At the r2SCAN+U level, a neutral missing O atom (VO) in monoclinic Li3MnScTiO6 in C2 shows a total magnetic moment difference (cell with one vacancy minus perfect cell) of 0.00 μ_B.

According to r2SCAN+rVV10, a neutral missing Te atom (VTe) in orthorhombic CdBeTe2 in Pna21 has a total magnetic moment difference (cell with one vacancy minus perfect cell) of 0.00 μ_B.

According to r²SCAN, a neutral N vacancy in KHf2N3 in P63/mmc has a total magnetic moment difference (cell with one vacancy minus perfect cell) of 0.96 μ_B.

According to r²SCAN, a neutral missing In atom (VIn) in orthorhombic Zr5Pt2In4 in Pbam has a total magnetic moment difference (cell with one vacancy minus perfect cell) of 0.00 μ_B.

At the HSE06 level, a neutral O vacancy in GaZrAsO6 in P312 shows a total magnetic moment difference (cell with one vacancy minus perfect cell) of 0.00 μ_B.

According to GGA-PBEsol, a neutral missing Al atom (VAl) in monoclinic Al12Zr35N25 in C2/m has a total magnetic moment difference (cell with one vacancy minus perfect cell) of 0.00 μ_B.

At the r2SCAN+rVV10 level, a neutral missing Cu atom (VCu) in monoclinic CuIn3Se5 in P21 shows a total magnetic moment difference (cell with one vacancy minus perfect cell) of 0.00 μ_B.

At the r2SCAN+U level, a neutral missing O atom (Va(O)) in zircon-type YVO4 shows a total magnetic moment difference (cell with one vacancy minus perfect cell) of 2 μ_B.

At the r²SCAN level, a neutral C vacancy in Ti2Cr2C3 in C2/m shows a total magnetic moment difference (cell with one vacancy minus perfect cell) of 1.18 μ_B.

According to r²SCAN, a neutral missing Sn atom (VSn) in half-Heusler HfPtSn has a total magnetic moment difference (cell with one vacancy minus perfect cell) of 0.00 μ_B.

According to r²SCAN, a neutral missing O atom (VO) in monoclinic Cd2AlPaO6 in P21/c has a total magnetic moment difference (cell with one vacancy minus perfect cell) of 0.00 μ_B.

At the r²SCAN level, a neutral N vacancy in Li2MgHf2N4 in Pm shows a total magnetic moment difference (cell with one vacancy minus perfect cell) of 1 μ_B.